Relaxed structures from a DFT study of these cases:
- an N dangling bond (backed by two Si) with added H near the interface of Si3N4 on the polar faces of Al0.25Ga0.75N
- an N dangling bond (backed by two Si) near the interface of Si3N4 on the polar faces of Al0.25Ga0.75N

They can include metastable forms and reference structures, such as a clean host or a free molecule. Learned potentials proposed many of the starting structures, and made any amorphous part.

A periodic cell (Al20Ga55H20N146Si50, net moment 1 μB), relaxed in r2SCAN:
291
Lattice="11.4786 0 0 -0.4415 11.4701 0 -0.3003 -0.2072 23.7841" pbc="T T T"
H 7.266 10.308 0.016
N 10.196 1.204 0.469
N 0.042 6.633 0.539
N 9.174 4.412 0.679
N 6.988 1.981 0.78
N 3.83 2.717 0.833
N 0.75 3.524 0.835
N 6.088 5.028 0.77
N 2.124 8.898 0.836
N 10.561 9.68 0.815
N 4.301 11.082 0.773
N 1.634 0.416 0.94
N 3.1 5.805 0.944
N 8.301 7.37 0.917
N 5.241 8.042 0.908
N 7.465 10.422 1
Ga 8.741 2.498 1.236
Al 0.403 1.679 1.348
Ga 10.139 7.856 1.327
Al 9.247 10.969 1.304
Ga 6.535 0.278 1.419
Ga 3.356 0.895 1.434
Ga 5.686 3.188 1.397
Ga 10.951 4.873 1.397
Ga 7.834 5.571 1.446
Ga 1.79 7.048 1.373
Al 0.837 10.187 1.407
Ga 2.577 4.098 1.456
Al 4.761 6.269 1.45
Ga 6.985 8.631 1.54
Ga 3.899 9.332 1.49
N 8.787 2.511 3.247
N 9.224 10.933 3.224
N 0.355 1.751 3.266
N 10.962 4.841 3.31
N 10.1 7.837 3.288
N 0.858 10.071 3.318
N 6.524 0.202 3.366
N 3.488 0.95 3.381
N 5.658 3.316 3.355
N 2.573 4.052 3.403
N 7.822 5.542 3.368
N 4.821 6.324 3.372
N 1.733 7.106 3.371
N 6.944 8.608 3.448
N 3.894 9.315 3.417
Ga 1.68 0.44 3.915
Ga 10.094 1.236 3.935
Ga 6.994 2.008 3.927
Ga 9.2 4.281 3.949
Al 3.038 5.823 3.926
Ga 10.543 9.644 3.924
Ga 3.899 2.749 3.987
Ga 0.801 3.512 3.963
Al 6.083 5.051 3.974
Ga -0.036 6.603 3.991
Ga 8.33 7.338 3.975
Al 5.212 8.073 4.012
Al 2.133 8.85 3.994
Ga 7.453 10.429 3.964
Ga 4.34 11.138 4.03
N 1.689 0.45 5.888
N 10.092 1.217 5.888
N 6.982 1.948 5.899
N 3.89 2.741 5.931
N 0.771 3.533 5.918
N 9.249 4.291 5.899
N 6.101 5.033 5.86
N 2.994 5.832 5.853
N -0.034 6.547 5.943
N 8.332 7.35 5.911
N 5.186 8.118 5.893
N 2.16 8.84 5.897
N 10.531 9.641 5.876
N 7.418 10.446 5.917
N 4.364 11.118 5.982
Al 6.543 0.202 6.528
Ga 8.757 2.489 6.508
Ga 5.664 3.249 6.534
Ga 2.562 4.039 6.528
Al 10.979 4.789 6.524
Ga 7.869 5.547 6.496
Ga 4.768 6.309 6.52
Al 1.717 7.083 6.495
Ga 10.11 7.863 6.531
Ga 6.973 8.634 6.503
Al 3.888 9.355 6.523
Ga 0.826 10.134 6.546
Ga 9.207 10.906 6.538
Ga 3.448 0.952 6.561
Ga 0.379 1.727 6.555
N 6.532 0.201 8.432
N 8.752 2.489 8.448
N 10.99 4.771 8.421
N 7.82 5.54 8.432
N 1.723 7.076 8.387
N 6.939 8.611 8.448
N 3.916 9.313 8.413
N 3.418 0.986 8.525
N 0.411 1.683 8.523
N 5.624 3.271 8.495
N 2.601 3.987 8.494
N 4.818 6.299 8.483
N 10.103 7.894 8.473
N 0.841 10.175 8.518
N 9.208 10.9 8.488
Ga 9.195 4.297 9.028
Ga -0.045 6.583 9.032
Ga 8.311 7.346 9.013
Al 5.216 8.075 9.03
Ga 10.082 1.222 9.11
Ga 6.978 1.983 9.086
Al 3.892 2.738 9.103
Ga 0.83 3.489 9.146
Al 6.102 5.019 9.052
Ga 3.013 5.793 9.097
Ga 2.147 8.842 9.113
Ga 7.426 10.395 9.083
Ga 4.305 11.118 9.063
Al 1.71 0.438 9.167
Ga 10.553 9.678 9.19
N 9.187 4.298 10.947
N 8.338 7.366 10.921
N 5.203 8.066 10.918
N 10.055 1.284 11.044
N 3.899 2.743 11.011
N 6.122 4.988 10.951
N -0.022 6.617 10.953
N 7.43 10.396 11.044
N 4.262 11.028 11.005
N 1.684 0.431 11.082
N 7.03 1.966 11.058
N 2.958 5.808 11.061
N 2.172 8.782 11.08
N 0.809 3.455 11.157
N 10.551 9.736 11.206
Ga 10.959 4.838 11.547
Ga 6.464 0.15 11.583
Al 8.779 2.565 11.578
Ga 5.669 3.214 11.619
Ga 7.862 5.607 11.584
Ga 4.78 6.255 11.56
Ga 10.095 7.882 11.603
Ga 6.98 8.583 11.558
Al 3.919 9.249 11.603
Ga 3.464 0.935 11.71
Al 0.334 1.657 11.708
Al 1.659 7.05 11.679
Ga 2.593 4.013 11.766
Ga 9.132 11.018 11.766
Ga 0.932 10.103 11.864
H 0.165 1.293 13.242
H 3.684 1.099 13.28
N 6.112 0.012 13.418
N 8.906 2.943 13.379
N 10.771 5.175 13.45
N 6.969 8.273 13.446
N 8.044 5.763 13.502
N 4.976 6.105 13.471
N 9.989 7.795 13.494
N 1.4 7.107 13.557
N 4.048 8.684 13.554
N 5.588 3.136 13.748
N 2.986 4.245 13.711
N 9.032 -0.009 13.797
N 1.558 9.802 13.807
H 6.573 3.38 13.923
H -0.07 4.442 13.908
Si 9.131 4.56 13.939
H 4.244 9.619 13.947
Si 8.388 7.405 14.006
Si 5.479 7.627 14.048
Si -0.227 6.796 14.116
Si 4.617 4.65 14.264
Si 2.371 8.327 14.321
H 9.343 10.979 14.35
Si 5.659 1.342 14.449
Si 6.979 11.179 14.481
Si 8.86 1.728 14.569
N 0.495 3.5 14.996
Si 0.895 10.61 15.091
N 7.281 1.377 15.155
Si 2.051 3.944 15.174
N 1.554 0.811 15.344
N 10.674 10.685 15.507
N 9.178 4.317 15.605
N 3.321 2.815 15.71
N 8.46 7.863 15.71
N 4.668 0.516 15.751
N 10.075 1.85 15.792
N 5.682 7.667 15.756
N 6.586 10.182 15.785
N -0.388 6.788 15.868
Si 10.638 3.485 15.999
N 4.766 4.849 15.977
N 2.81 8.063 16.009
Si -0.08 0.86 16.082
Si 3.031 1.205 16.101
H 9.006 5.109 16.208
N 1.985 5.319 16.279
Si 7.035 8.595 16.297
Si 9.808 7.594 16.744
N 1.271 10.033 16.734
Si 4.372 7.958 16.755
Si 5.274 10.889 16.772
H 6.44 2.082 16.93
Si 4.562 3.369 16.854
Si 0.49 5.745 17.008
Si 3.472 5.423 17.074
Si -0.381 10.236 17.129
Si 2.496 9.188 17.443
N 4.235 9.611 17.372
N 11.046 4.225 17.482
N 5.704 2.374 17.581
H 6.806 6.063 17.698
N -0.129 0.351 17.839
N 2.608 1.385 17.758
N 10.296 8.942 17.773
N 9.391 6.459 17.947
N 6.856 0.136 18.027
N 4.086 6.727 17.964
N 7.077 8.781 18.008
H 1.957 0.683 18.091
N 3.507 4.014 18.052
H 8.798 2.145 18.402
N 0.597 6.76 18.443
Si 7.925 6.01 18.651
Si 7.378 10.376 18.731
Si 2.673 2.744 18.792
Si 10.055 3.9 18.909
Si 5.925 1.288 19.017
N 9.63 2.218 18.986
N 8.35 4.447 19.2
Si 10.563 6.524 19.227
N 2.11 8.863 19.18
Si 10.368 0.706 19.255
N 8.987 10.69 19.344
Si 10.116 9.312 19.48
Si 6.505 8.144 19.577
Si 4.28 6.304 19.689
N 4.986 -0.047 19.812
N 1.301 3.044 19.817
Si 1.6 7.283 19.785
N 10.922 4.991 19.943
N 3.814 2.316 19.975
N 5.421 4.921 20.024
N 2.566 5.878 20.12
N 7.497 6.879 20.107
N 4.898 7.948 20.137
N 6.398 2.494 20.232
N 9.901 7.791 20.17
N 6.648 9.774 20.172
N 2.144 0.338 20.346
Si 7.112 4.06 20.297
N -0.024 9.905 20.439
Si 1.719 10.081 20.421
Si 1.119 4.669 20.466
Si 3.775 0.754 20.648
Si 4.893 3.386 20.614
Si 4.785 9.754 20.658
Si 1.127 1.61 20.9
N 10.988 0.953 20.986
H -0.387 10.717 20.955
Si 8.698 7.394 21.323
N 0.707 7.382 21.416
H 0.164 8.246 21.375
N 3.137 9.897 21.522
Si 7.263 10.111 21.773
N 8.367 0.299 22.009
N 7.346 4.334 22.038
N 0.779 4.84 22.184
N 9.546 6.045 22.218
N 8.208 8.765 22.18
H 7.563 0.845 22.343
N 4.07 0.954 22.328
N 4.505 3.658 22.27
N 5.531 10.164 22.261
Si 9.808 1.269 22.362
N 1.667 2.305 22.39
N 10.108 3.049 22.376
H 5.47 6.151 22.402
Si -0.161 6.253 22.499
Si 8.958 4.418 22.688
Si 5.763 4.759 22.801
Si 4.047 10.839 22.807
Si 3.419 2.422 22.897
Si 0.371 3.36 22.895
H 1.897 8.668 23.598
H 10.206 9.448 23.574
H 7.944 7.317 23.69
H 4.971 7.89 23.671

A periodic cell (Al20Ga55H20N146Si50, charge +1), relaxed in r2SCAN:
291
Lattice="11.4786 0 0 -0.4415 11.4701 0 -0.3003 -0.2072 23.7841" pbc="T T T"
H 7.269 10.313 0.017
N 10.201 1.202 0.467
N 0.044 6.632 0.535
N 9.178 4.409 0.677
N 6.992 1.979 0.775
N 3.834 2.715 0.833
N 0.752 3.522 0.835
N 6.09 5.025 0.765
N 2.129 8.898 0.835
N 10.566 9.681 0.814
N 4.305 11.081 0.775
N 1.64 0.417 0.943
N 8.305 7.368 0.914
N 5.245 8.042 0.904
N 3.098 5.803 0.953
N 7.47 10.421 1.001
Ga 8.742 2.496 1.242
Ga 10.139 7.86 1.331
Al 9.252 10.967 1.308
Ga 6.541 0.277 1.425
Ga 3.365 0.893 1.441
Al 0.404 1.679 1.353
Ga 5.693 3.186 1.4
Ga 10.952 4.871 1.401
Ga 7.838 5.571 1.445
Al 4.773 6.271 1.448
Ga 1.785 7.056 1.378
Al 0.841 10.185 1.41
Ga 2.577 4.086 1.46
Ga 6.99 8.631 1.542
Ga 3.905 9.331 1.494
N 8.793 2.512 3.247
N 9.231 10.935 3.226
N 0.362 1.752 3.266
N 10.967 4.843 3.309
N 10.106 7.84 3.288
N 0.864 10.074 3.318
N 6.53 0.204 3.369
N 3.492 0.952 3.382
N 5.665 3.317 3.355
N 2.579 4.055 3.402
N 7.827 5.544 3.365
N 4.823 6.324 3.366
N 1.74 7.108 3.368
N 6.95 8.609 3.448
N 3.9 9.318 3.417
Ga 1.686 0.442 3.923
Ga 10.1 1.238 3.939
Ga 7.001 2.01 3.933
Al 3.044 5.826 3.932
Ga 10.549 9.647 3.929
Ga 3.907 2.75 3.989
Ga 0.806 3.514 3.966
Ga 9.204 4.282 3.95
Al 6.09 5.052 3.973
Ga -0.032 6.606 3.991
Ga 8.335 7.339 3.976
Al 5.218 8.076 4.012
Al 2.14 8.855 3.996
Ga 7.459 10.431 3.967
Ga 4.347 11.141 4.034
N 1.697 0.455 5.893
N 10.101 1.223 5.891
N 6.992 1.953 5.903
N 3.898 2.746 5.93
N 0.779 3.538 5.919
N 9.256 4.294 5.899
N 6.109 5.038 5.858
N 3.001 5.839 5.852
N -0.027 6.553 5.94
N 8.34 7.354 5.911
N 5.194 8.124 5.891
N 2.166 8.847 5.897
N 10.54 9.647 5.88
N 7.427 10.45 5.919
N 4.372 11.124 5.985
Al 6.551 0.207 6.53
Ga 8.767 2.493 6.513
Ga 5.673 3.254 6.534
Ga 2.572 4.045 6.525
Al 10.986 4.796 6.521
Ga 7.878 5.552 6.496
Ga 4.778 6.315 6.519
Al 1.724 7.09 6.495
Ga 10.117 7.869 6.531
Ga 6.981 8.638 6.502
Al 3.897 9.36 6.524
Ga 9.216 10.912 6.542
Ga 3.456 0.958 6.565
Ga 0.388 1.732 6.559
Ga 0.834 10.141 6.552
N 6.541 0.207 8.434
N 10.996 4.782 8.417
N 7.831 5.546 8.432
N 1.73 7.087 8.385
N 6.95 8.618 8.447
N 3.926 9.321 8.415
N 3.425 0.995 8.531
N 0.423 1.693 8.53
N 8.764 2.493 8.456
N 5.634 3.277 8.494
N 2.615 3.999 8.487
N 4.831 6.308 8.479
N 10.112 7.902 8.474
N 0.851 10.187 8.528
N 9.219 10.91 8.495
Ga 9.205 4.303 9.027
Al 6.113 5.025 9.048
Ga -0.036 6.591 9.028
Ga 8.32 7.352 9.012
Al 5.227 8.083 9.027
Ga 10.097 1.229 9.117
Ga 6.987 1.989 9.087
Al 3.902 2.749 9.103
Ga 0.844 3.508 9.133
Ga 3.025 5.806 9.089
Ga 2.157 8.85 9.11
Ga 7.435 10.4 9.079
Ga 4.313 11.127 9.062
Al 1.72 0.451 9.177
Ga 10.563 9.685 9.188
N 6.135 4.994 10.947
N 8.349 7.372 10.924
N 5.216 8.077 10.918
N 3.906 2.757 11.011
N 9.199 4.303 10.951
N 2.973 5.829 11.046
N -0.013 6.627 10.954
N 7.44 10.401 11.042
N 4.267 11.039 11.006
N 1.693 0.452 11.113
N 10.079 1.291 11.065
N 7.042 1.97 11.059
N 0.826 3.489 11.13
N 2.183 8.794 11.081
N 10.562 9.743 11.212
Ga 10.97 4.85 11.536
Ga 6.475 0.155 11.577
Al 8.788 2.571 11.579
Ga 5.679 3.222 11.62
Ga 7.871 5.61 11.576
Ga 4.792 6.263 11.55
Ga 10.104 7.888 11.597
Ga 6.99 8.589 11.557
Al 3.931 9.258 11.599
Ga 3.486 0.957 11.711
Al 0.357 1.712 11.697
Al 1.672 7.059 11.669
Ga 2.603 4.044 11.771
Ga 9.138 11.02 11.756
Ga 0.944 10.109 11.857
H 3.782 1.129 13.295
H 0.249 1.575 13.285
N 6.11 -0.01 13.41
N 8.909 2.942 13.384
N 6.979 8.274 13.449
N 10.792 5.163 13.46
N 8.066 5.764 13.499
N 5.005 6.098 13.461
N 9.999 7.782 13.494
N 1.404 7.121 13.55
N 4.057 8.678 13.557
N 5.583 3.134 13.732
N 2.964 4.278 13.681
N 9.029 -0.009 13.8
N 1.572 9.804 13.811
H 6.561 3.377 13.935
H -0.048 4.454 13.898
Si 9.139 4.552 13.943
H 4.258 9.615 13.948
Si 8.395 7.406 14.007
Si 5.491 7.618 14.045
Si -0.211 6.797 14.118
Si 4.588 4.64 14.234
Si 2.384 8.326 14.306
Si 5.614 1.328 14.418
H 9.335 10.976 14.353
Si 6.97 11.174 14.477
Si 8.84 1.72 14.563
N 7.258 1.371 15.14
N 0.526 3.482 15.104
Si 2.115 3.911 15.136
Si 0.901 10.597 15.098
N 1.552 0.799 15.348
N 10.677 10.672 15.51
N 9.175 4.316 15.614
N 3.352 2.774 15.71
N 8.469 7.861 15.711
N 4.662 0.48 15.753
N 10.073 1.84 15.78
N 5.691 7.653 15.757
N 6.588 10.174 15.785
N -0.379 6.783 15.872
Si 10.609 3.468 16.033
N 4.746 4.837 15.958
N 2.814 8.034 16.011
Si -0.08 0.849 16.084
Si 3.035 1.185 16.111
H 9.001 5.114 16.21
N 1.985 5.31 16.256
Si 7.039 8.588 16.295
Si 9.812 7.588 16.745
N 1.277 10.017 16.739
Si 4.556 3.353 16.842
Si 4.382 7.928 16.758
Si 5.277 10.88 16.765
H 6.431 2.063 16.924
Si 0.493 5.736 17.004
Si 3.474 5.403 17.069
Si -0.377 10.226 17.132
N 4.229 9.589 17.358
N 11.044 4.225 17.5
Si 2.495 9.169 17.456
N 5.695 2.355 17.576
H 6.812 6.046 17.695
N -0.131 0.343 17.84
N 2.59 1.365 17.764
N 10.306 8.929 17.78
N 9.396 6.454 17.95
N 6.846 0.121 18.028
N 4.084 6.708 17.965
N 7.077 8.771 18.008
H 1.918 0.682 18.093
N 3.505 4.006 18.052
H 8.759 2.137 18.464
N 0.607 6.739 18.452
Si 7.928 6.001 18.652
Si 7.375 10.365 18.732
Si 2.679 2.733 18.788
Si 10.045 3.886 18.922
Si 5.911 1.278 19.016
N 9.63 2.208 18.988
N 8.357 4.442 19.21
Si 10.565 6.526 19.227
N 2.11 8.848 19.185
Si 10.369 0.695 19.261
N 8.985 10.681 19.343
Si 10.115 9.308 19.483
Si 6.508 8.136 19.578
Si 4.289 6.287 19.689
N 4.983 -0.07 19.81
N 1.317 3.037 19.825
Si 1.609 7.27 19.798
N 10.942 4.985 19.938
N 3.836 2.292 19.954
N 5.43 4.908 20.02
N 2.575 5.866 20.131
N 7.502 6.871 20.107
N 4.9 7.935 20.132
N 6.407 2.482 20.227
N 9.903 7.786 20.173
N 6.65 9.763 20.175
N 2.146 0.327 20.349
Si 7.114 4.049 20.303
N -0.023 9.896 20.442
Si 1.719 10.072 20.428
Si 1.151 4.66 20.475
Si 3.778 0.739 20.648
Si 4.898 3.372 20.609
Si 4.787 9.741 20.664
Si 1.129 1.599 20.905
N 10.991 0.942 20.987
H -0.387 10.706 20.962
Si 8.698 7.385 21.326
N 0.707 7.373 21.412
H 0.168 8.24 21.373
N 3.137 9.883 21.525
Si 7.265 10.103 21.776
N 8.37 0.29 22.01
N 7.349 4.325 22.038
N 0.782 4.832 22.183
N 9.556 6.029 22.203
N 8.211 8.755 22.18
N 4.073 0.945 22.325
N 4.503 3.65 22.262
N 5.532 10.153 22.262
H 7.568 0.835 22.351
Si 9.81 1.259 22.37
N 1.669 2.296 22.393
N 10.113 3.041 22.369
H 5.468 6.14 22.393
Si -0.157 6.246 22.504
Si 8.959 4.405 22.69
Si 5.764 4.751 22.799
Si 4.051 10.832 22.812
Si 3.424 2.413 22.899
Si 0.372 3.35 22.897
H 1.904 8.67 23.598
H 10.212 9.449 23.574
H 7.944 7.322 23.687
H 4.977 7.895 23.668

A periodic cell (Al20Ga55H20N146Si50, charge +3), relaxed in r2SCAN:
291
Lattice="11.4786 0 0 -0.4415 11.4701 0 -0.3003 -0.2072 23.7841" pbc="T T T"
H 7.284 10.31 0.016
N 10.199 1.195 0.471
N 0.041 6.626 0.534
N 9.174 4.4 0.677
N 6.992 1.975 0.786
N 3.833 2.71 0.83
N 0.747 3.517 0.838
N 6.086 5.02 0.755
N 2.126 8.897 0.831
N 10.564 9.679 0.814
N 4.301 11.078 0.774
N 8.302 7.364 0.912
N 5.243 8.039 0.896
N 1.638 0.421 0.972
N 3.093 5.797 0.973
N 7.47 10.417 1.002
Ga 8.745 2.493 1.247
Ga 10.133 7.856 1.327
Al 9.249 10.963 1.316
Ga 6.54 0.267 1.424
Ga 3.377 0.893 1.449
Al 0.388 1.686 1.363
Ga 5.69 3.187 1.398
Ga 10.947 4.869 1.403
Ga 7.836 5.567 1.441
Al 4.78 6.271 1.444
Ga 1.774 7.058 1.376
Al 0.836 10.172 1.414
Ga 2.568 4.071 1.463
Ga 6.987 8.627 1.538
Ga 3.905 9.325 1.491
N 9.231 10.936 3.233
N 0.362 1.749 3.277
N 8.795 2.507 3.252
N 10.968 4.839 3.313
N 10.106 7.839 3.284
N 0.865 10.079 3.322
N 6.53 0.202 3.367
N 3.488 0.95 3.389
N 5.665 3.315 3.35
N 2.576 4.054 3.405
N 7.826 5.542 3.361
N 4.823 6.323 3.359
N 1.74 7.109 3.362
N 6.95 8.608 3.444
N 3.9 9.317 3.413
Ga 1.684 0.443 3.936
Ga 10.1 1.235 3.95
Ga 7.001 2.007 3.93
Ga 9.201 4.283 3.947
Al 3.046 5.828 3.926
Ga 10.547 9.644 3.925
Ga 3.91 2.75 3.986
Ga 0.804 3.513 3.973
Al 6.091 5.052 3.968
Ga -0.033 6.607 3.985
Ga 8.334 7.338 3.969
Al 5.22 8.076 4.007
Al 2.144 8.856 3.991
Ga 7.457 10.427 3.964
Ga 4.35 11.136 4.03
N 3.005 5.842 5.846
N 1.695 0.46 5.917
N 10.109 1.225 5.915
N 6.994 1.954 5.9
N 3.903 2.747 5.927
N 0.781 3.535 5.94
N 9.255 4.296 5.898
N 6.11 5.039 5.853
N -0.024 6.557 5.935
N 8.341 7.355 5.906
N 5.196 8.125 5.886
N 2.17 8.848 5.892
N 10.543 9.647 5.877
N 7.428 10.451 5.916
N 4.376 11.125 5.982
Al 6.555 0.208 6.525
Ga 8.762 2.5 6.505
Ga 5.679 3.257 6.527
Ga 2.586 4.053 6.51
Al 10.981 4.806 6.509
Ga 7.877 5.556 6.489
Ga 4.782 6.318 6.511
Al 1.727 7.092 6.486
Ga 10.116 7.868 6.522
Ga 6.982 8.637 6.494
Al 3.9 9.36 6.518
Ga 0.836 10.131 6.542
Ga 9.214 10.904 6.532
Ga 3.47 0.959 6.555
Ga 0.391 1.733 6.576
N 6.548 0.21 8.433
N 10.989 4.802 8.409
N 7.834 5.55 8.428
N 1.735 7.089 8.379
N 6.952 8.619 8.442
N 3.93 9.324 8.411
N 3.442 0.997 8.524
N 8.758 2.502 8.456
N 5.638 3.28 8.49
N 2.633 4.011 8.476
N 4.838 6.313 8.473
N 10.111 7.91 8.468
N 0.856 10.176 8.522
N 9.217 10.902 8.492
N 0.427 1.7 8.648
Ga 9.2 4.314 9.023
Al 6.116 5.03 9.042
Ga -0.033 6.614 9.018
Ga 8.32 7.356 9.006
Al 5.232 8.086 9.022
Al 1.768 0.411 9.141
Ga 10.04 1.214 9.081
Ga 6.979 1.993 9.086
Al 3.912 2.753 9.095
Ga 0.863 3.583 9.078
Ga 3.039 5.821 9.081
Ga 2.169 8.844 9.105
Ga 7.43 10.394 9.075
Ga 4.328 11.123 9.056
Ga 10.566 9.682 9.182
N 9.203 4.307 10.95
N 6.138 4.997 10.941
N -0.009 6.644 10.944
N 8.35 7.377 10.919
N 5.219 8.084 10.914
N 3.912 2.759 11.004
N 2.978 5.839 11.037
N 7.443 10.405 11.04
N 4.269 11.046 11.002
N 1.704 0.446 11.119
N 10.082 1.286 11.086
N 7.052 1.973 11.063
N 0.837 3.527 11.127
N 2.187 8.801 11.079
Al 0.386 1.737 11.159
N 10.567 9.75 11.209
Ga 10.959 4.883 11.52
Ga 4.799 6.273 11.544
Ga 6.477 0.158 11.577
Al 8.789 2.583 11.584
Ga 5.687 3.228 11.616
Ga 7.867 5.62 11.572
Ga 10.1 7.894 11.594
Ga 6.99 8.591 11.556
Al 3.936 9.264 11.6
Ga 3.509 0.966 11.714
Al 1.678 7.065 11.667
Ga 2.634 4.062 11.763
Ga 9.135 10.996 11.764
Ga 0.942 10.087 11.867
H 3.755 1.13 13.297
N 6.101 -0.009 13.409
N 8.959 2.937 13.389
N 10.79 5.2 13.448
N 6.979 8.285 13.45
N 8.071 5.769 13.495
N 5.016 6.106 13.452
N 1.403 7.13 13.548
N 9.992 7.809 13.491
N 4.056 8.686 13.556
N 5.586 3.135 13.73
N 2.978 4.276 13.664
N 9.031 -0.013 13.8
N 1.563 9.811 13.811
H 6.562 3.376 13.941
H -0.022 4.525 13.851
Si 9.148 4.564 13.934
H 4.258 9.623 13.948
Si 8.393 7.416 14.008
Si 5.49 7.625 14.042
Si -0.214 6.834 14.115
Si 4.597 4.649 14.218
Si 2.386 8.333 14.308
Si 5.61 1.329 14.421
H 0.494 2.6 14.367
H 9.318 10.954 14.362
Si 6.961 11.166 14.473
Si 8.83 1.713 14.564
N 0.551 3.398 14.988
N 7.256 1.37 15.137
Si 2.164 3.929 15.127
Si 0.878 10.587 15.098
N 1.491 0.81 15.305
N 10.658 10.629 15.536
N 9.199 4.32 15.603
N 4.646 0.474 15.749
N 3.335 2.754 15.706
N 8.464 7.854 15.715
N 10.101 1.834 15.752
N 5.686 7.648 15.755
N 6.582 10.17 15.783
N 4.72 4.826 15.948
N -0.381 6.791 15.868
Si 10.607 3.456 16.028
N 2.804 8.044 16.008
Si -0.123 0.789 16.142
Si 2.997 1.169 16.1
H 9.033 5.113 16.209
N 1.954 5.269 16.247
Si 7.034 8.582 16.295
N 1.289 10.043 16.742
Si 4.54 3.338 16.832
Si 9.803 7.58 16.75
Si 4.373 7.923 16.75
Si 5.269 10.872 16.765
H 6.434 2.067 16.931
Si 0.492 5.754 17.008
Si 3.452 5.397 17.056
Si -0.366 10.188 17.156
N 4.232 9.582 17.364
N 11.082 4.203 17.466
Si 2.5 9.168 17.451
N 5.678 2.338 17.568
N 2.564 1.35 17.749
H 6.814 6.035 17.688
N 10.305 8.905 17.8
N -0.149 0.307 17.86
N 9.405 6.43 17.948
N 6.837 0.113 18.028
N 3.484 3.993 18.04
N 4.057 6.7 17.954
N 7.077 8.762 18.007
H 2.009 0.611 18.155
N 0.607 6.739 18.446
H 8.726 2.136 18.543
Si 7.931 5.98 18.644
Si 7.364 10.356 18.735
Si 2.663 2.712 18.78
Si 10.064 3.876 18.906
Si 5.891 1.261 19.012
N 9.646 2.199 18.971
N 8.362 4.42 19.197
Si 10.571 6.505 19.233
N 2.104 8.844 19.181
Si 10.357 0.679 19.28
N 8.972 10.667 19.355
Si 10.102 9.298 19.495
Si 6.504 8.124 19.57
Si 4.278 6.274 19.679
N 4.973 -0.089 19.809
N 1.314 3.017 19.832
Si 1.61 7.261 19.791
N 3.84 2.272 19.93
N 10.945 4.968 19.929
N 5.426 4.895 19.999
N 2.57 5.853 20.128
N 7.508 6.861 20.099
N 4.896 7.915 20.124
N 6.402 2.47 20.211
N 9.89 7.767 20.177
N 6.64 9.749 20.175
N 2.137 0.312 20.344
Si 7.119 4.034 20.294
Si 1.713 10.056 20.432
Si 1.143 4.645 20.476
N -0.034 9.876 20.455
Si 3.769 0.725 20.644
Si 4.89 3.363 20.596
Si 4.78 9.722 20.664
Si 1.12 1.581 20.91
N 10.983 0.921 20.997
H -0.399 10.681 20.985
Si 8.689 7.363 21.341
N 0.685 7.355 21.395
H 0.165 8.233 21.374
N 3.128 9.867 21.529
Si 7.256 10.092 21.776
N 8.361 0.28 22.013
N 7.344 4.311 22.028
N 4.496 3.638 22.25
N 0.781 4.819 22.186
N 9.547 6.015 22.21
N 8.2 8.74 22.18
N 4.067 0.935 22.32
N 5.524 10.139 22.261
H 7.559 0.822 22.358
Si 9.802 1.248 22.378
N 1.66 2.275 22.4
N 10.108 3.028 22.371
H 5.461 6.128 22.376
Si -0.166 6.229 22.506
Si 8.954 4.391 22.69
Si 5.759 4.742 22.789
Si 4.045 10.822 22.812
Si 3.42 2.402 22.896
Si 0.364 3.339 22.898
H 1.902 8.671 23.593
H 10.211 9.45 23.574
H 7.938 7.316 23.686
H 4.977 7.896 23.66
